Simulation summary

| Compound | Symmetry | Case | Method | Remark | Result |
|---|---|---|---|---|---|
| CuC3NH4I | P-1 | Si-on-N substitution (Si_N) | HSE06 | - | transition level above valence band (+1/0) 0.32 eV; transition level below conduction band (+1/0) 1.71 eV; transition level above valence band (0/-1) 1.08 eV; transition level below conduction band (0/-1) 0.95 eV |
| CuGaTeS | I212121 | (011) surface, ending in S over Ga, from the bulk band edges | r²SCAN | - | electron affinity 4.56 eV |
| (114) Mn3O2Sb2Sr2 surface | I4/mmm | outermost layer half a plane of Mn, subsurface SrSb | r²SCAN | - | work function 3.34 eV |
| α-BaZn2As2 | Pnma | Pr on Ba's site, in the growth that favours it most | r²SCAN with HSE06 band edges | further charges may be stable | formation energy with Fermi level in mid gap 0.62 eV |